{"formula": "4Hb-TaS2", "sg": "P63/mmc, No. 194", "case": "point defect Cl_S (site 1 of 2), 1 in 24", "xc": "r2SCAN+D3(BJ)", "lattice constant a [Å]": 3.347, "c-axis length [Å]": 23.81, "average distance from the impurity site to the 3 nearest atoms [Å]": 2.627, "change in cell volume per atom [%]": 0.603}
{"formula": "Al6P3AsSb2", "sg": "Pm, No. 6", "case": "neutral point defect P_Al (site 5 of 6), 24-atom cell, from the pure elements", "xc": "PET-OMAD-S (machine-learned potential)", "energy of formation [eV]": 2.3}
{"formula": "La3Ir3Ga2", "sg": "Cmcm, No. 63", "case": "(010) slab, 11.8 Å film", "xc": "DFT (PBEsol)", "vacuum work function [eV]": 3.0}
{"formula": "BiTaO4", "sg": "Pnc2, No. 30", "case": "neutral point defect V_Ta, 24-atom cell, from the pure elements", "xc": "SCAN", "remark": "doubtful: it includes the strain energy of another functional's geometry", "energy of formation [eV]": 15.5}
{"formula": "Sc2Sb2Se3Te3", "sg": "Cm", "case": "sheet, 1 layer", "xc": "r2SCAN+D3(BJ)", "ΔEf [eV per atom]": -0.8}
{"formula": "BaScAuS3", "sg": "P21/m, No. 11", "case": "(010) slab, 3.9 Å film", "xc": "HSE06 hybrid DFT", "mean nearest-neighbour distance [Å]": 2.474, "height difference between the highest and lowest nuclei in the film [Å]": 3.359, "min. internuclear distance [Å]": 2.303}
{"formula": "TaNb6Ru7", "sg": "C2/m, No. 12", "xc": "r2SCAN meta-GGA", "min. internuclear distance [Å]": 2.522}
{"formula": "Mg2CdHgSe4", "sg": "P3m1, No. 156", "case": "(11-20) slab, 10.7 Å film", "xc": "DFT (PBEsol)", "ionization potential [eV]": 5.7}
{"formula": "Cs2PdTe2", "sg": "Pbam, No. 55", "xc": "HSE06 hybrid DFT", "lattice constant a [Å]": 7.051, "lattice constant b [Å]": 13.40, "c-axis length [Å]": 4.090, "ρ [g/cm^3]": 5.393, "mean nearest-neighbour distance [Å]": 2.955, "mean bond length at the Te site for 2-fold coordination [Å]": 2.661}
{"formula": "β-LiAlH4", "case": "(001) slab, 5.2 Å film", "xc": "rev-vdW-DF2", "ionization potential [eV]": 6.7}
{"formula": "PtNiCu2", "sg": "I4/mmm", "case": "Zn substituting for Ni, 1 in 8", "xc": "HSE06 hybrid DFT", "ΔE_sub [eV]": -1.3}
{"formula": "BaIrRhP2", "sg": "I-4m2", "case": "(100) surface, 7.8 Å film", "xc": "HISS", "calculated electronic band gap [eV]": 0.0}
{"formula": "Sc2MnCo2Al", "sg": "C2/m, No. 12", "xc": "r2SCAN meta-GGA", "magnetic moment per atom [μB per atom]": 0.6}
{"formula": "SrCa2Zn2", "sg": "Cmmm, No. 65", "xc": "DFT (PBEsol)", "volume [Å³ per atom]": 30}
{"formula": "HfTiS2Se2", "sg": "C2/m, No. 12", "case": "freestanding sheet, 1 layer", "xc": "r2SCAN+D3(BJ)", "electron affinity χ [eV]": 5.5}
{"formula": "CoPtPdNi", "sg": "I-4m2, No. 119", "case": "(100) slab, 7.5 Å film", "xc": "vdW-DF-cx", "vacuum work function [eV]": 5.0}
{"formula": "In2PSb", "sg": "I-42d, No. 122", "case": "(110) slab, 8.8 Å film", "xc": "DFT (PBEsol)", "electron affinity χ [eV]": 3.9}
{"formula": "Sc3Cu3SiGe2", "sg": "P-62m, No. 189", "case": "(10-10) slab, 11.1 Å film", "xc": "DFT (PBEsol)", "vacuum work function [eV]": 3.2}
{"formula": "MoCu5", "sg": "P4/mmm", "case": "(110) surface, 7.2 Å film", "xc": "DFT (PBEsol)", "average DOS within approximately ±0.2 eV of the Fermi level [states/eV per atom]": 0.538}
{"formula": "Cu2GeS3", "sg": "Imm2, No. 44", "case": "point defect F_S (next to 2 Cu and 2 Ge), 1 in 15", "xc": "r2SCAN meta-GGA", "average DOS within approximately ±0.4 eV of the Fermi level [states/eV per atom]": 0.265}
{"formula": "HfPt4Ni3", "sg": "C2/m", "xc": "DFT (PBEsol)", "remark": "doubtful: it relaxed to a cell whose proportions differ from the given one's by over 8%", "average DOS within approximately ±0.4 eV of the Fermi level [states/eV per atom]": 1.136, "spin polarization near the Fermi level [%]": -24.58, "largest on-site spin moment [Bohr magnetons]": 0.447}
{"formula": "Y2GaSn2", "sg": "C2/m", "xc": "r2SCAN meta-GGA", "B0 [GPa]": 67}
{"formula": "Mg2AgGeTe4", "sg": "I-42m", "case": "neutral Ge vacancy, 32-atom cell", "xc": "HSE06 hybrid DFT", "average DOS within approximately ±0.4 eV of the Fermi level [states/eV per atom]": 0.036}
{"formula": "B3 BeS", "case": "point defect Br_S, 12.5% Br", "expt.": "undoped BeS (F-43m): band gap 5.5 eV", "xc": "HSE06 hybrid DFT", "calculated widest band gap in the vicinity of the Fermi level [eV]": 2.598, "calculated gap between the highest occupied and lowest unoccupied levels [eV]": 0.000}
{"formula": "YRuSi", "sg": "P4/nmm, No. 129", "case": "neutral point defect Y_Ru, 24-atom cell, from the pure elements", "xc": "vdW-DF-cx", "remark": "doubtful: it includes the strain energy of another functional's geometry", "energy of formation [eV]": 2.5}
{"formula": "KPrTe2", "sg": "R-3m, No. 166", "case": "(11-20) slab, 4.6 Å film", "xc": "PBEsol+U", "largest on-site spin moment [Bohr magnetons]": 1.935}
{"formula": "RbCrSe2", "sg": "R3m, No. 160", "case": "neutral point defect V_Se (site 1 of 2), 28-atom cell, from the pure elements", "xc": "DFT-LDA", "remark": "doubtful: it includes the strain energy of another functional's geometry", "energy of formation [eV]": 3.3}
{"formula": "LaAl2C2", "sg": "P-3m1, No. 164", "case": "(10-11) slab, 5.5 Å film", "xc": "vdW-DF3-opt1", "remark": "doubtful: it includes the strain energy of another functional's geometry", "E_surf [J/m^2]": 1.5}
{"formula": "Ti3NTe", "sg": "Cmcm, No. 63", "case": "point defect Bi_Ti (site 2 of 2), 1 in 18", "xc": "PET-MAD-S 1.6 (machine-learned potential)", "ΔE_sub [eV]": 3.6}
{"formula": "Ti6GaN", "case": "(11-20)-oriented film, about 12 Å thick (on the ordered crystal's own axes), with Zr for the outermost Ti", "xc": "DFT (PBEsol)", "average DOS within approximately ±0.2 eV of the Fermi level [states/eV per atom]": 1.221}
{"formula": "V4AuAlC2", "sg": "P-6m2, No. 187", "case": "neutral point defect v_C, 32-atom cell", "xc": "HSE06 hybrid DFT", "average DOS within approximately ±0.4 eV of the Fermi level [states/eV per atom]": 0.449}
{"formula": "RbO4Br", "sg": "Pnma, No. 62", "case": "(100) slab, 4.7 Å film", "xc": "PBEsol+D3(BJ)", "electron affinity χ [eV]": 3.3}